Computed values

dissociative electron attachment to gas-phase As(O)H yielding O⁻ and AsH by B2GP-PLYP-D3(BJ)//ωB97X-D3(BJ) (remark: not checked against measurements) => thermochemical reaction threshold ΔE(0 K) 3.23 eV
gas-phase dissociative electron attachment e⁻ + GaMe(OH2) → Ga(OH2)⁻ (as loosely held pieces) + CH3 by ωB97M-V//ωB97X-D3(BJ) (remark: not checked against measurements) => thermochemical reaction threshold ΔE(0 K) 2.33 eV
gas-phase dissociative electron attachment e⁻ + FeCpH(CO)2 → FeCpH(CO)⁻ + CO by PBE0-D3(BJ)//ωB97X-D3(BJ) (remark: not checked against measurements) => thermochemical reaction threshold ΔE(0 K) 0.71 eV
gas-phase dissociative ionization e⁻ + Fe(CO)4(SMe2) → Fe(CO)4 + Me2S⁺ + 2 e⁻ by PBE0-D3(BJ)//ωB97X-D3(BJ) (remark: not checked against measurements; the double hybrid and the other functionals disagree; a ground state's spin is unsure) => thermochemical reaction threshold ΔE(0 K) 9.62 eV
gas-phase dissociative electron attachment e⁻ + Al(EtCp)Me2 → Al(EtCp)Me⁻ (rearranged) + CH3 by PBE0-D3(BJ)//ωB97X-D3(BJ) (remark: not checked against measurements) => thermochemical reaction threshold ΔE(0 K) 2.24 eV
dissociative electron attachment to gas-phase S(O)H yielding SO⁻ + H by CCSD(T)//ωB97X-D3(BJ) (remark: not checked against measurements) => thermochemical reaction threshold ΔE(0 K) 1.37 eV
gas-phase ion-pair formation e⁻ + InMe(nPr) → InMe⁻ + nPr⁺ (rearranged) + e⁻ by ωB97M-V//ωB97X-D3(BJ) (remark: not checked against measurements) => thermochemical reaction threshold ΔE(0 K) 7.91 eV
gas-phase ion-pair formation e⁻ + NiPr → iPr⁻ + N⁺ + e⁻, parent molecule: isopropylnitrene by r²SCAN-D4//ωB97X-D3(BJ) (remark: not checked against measurements) => thermochemical reaction threshold ΔE(0 K) 18.23 eV
gas-phase dissociative electron attachment e⁻ + GaMe2(Me-amd) → GaMe2 + Me-amd⁻, Me-amd: N,N'-dimethylacetamidinato by B2GP-PLYP-D3(BJ)//ωB97X-D3(BJ) (remark: not checked against measurements) => thermochemical reaction threshold ΔE(0 K) 2.58 eV
gas-phase ion-pair formation e⁻ + GaMe3(C2H4) → GaMe2(C2H4)⁺ + CH3⁻ + e⁻ by B2GP-PLYP-D3(BJ)//ωB97X-D3(BJ) (remark: not checked against measurements) => thermochemical reaction threshold ΔE(0 K) 8.59 eV
gas-phase dissociative electron attachment e⁻ + GeMe3(Me-amd) → GeMe2(Me-amd)⁻ + CH3, Me-amd: N,N'-dimethylacetamidinato by r²SCAN-D4//ωB97X-D3(BJ) (remark: not checked against measurements) => thermochemical reaction threshold ΔE(0 K) 1.47 eV
gas-phase reaction e + TiCl3Br → TiCl2Br + Cl⁺ + 2e by r²SCAN-D4//ωB97X-D3(BJ) (remark: not checked against measurements) => thermochemical reaction threshold ΔE(0 K) 17.19 eV